When Si: silicon with 1 B and 3 O added, and 1 Si removed, in charge state −1, structure 1e2c5b is calculated with PBEsol, the energy from the start is 0.19 eV.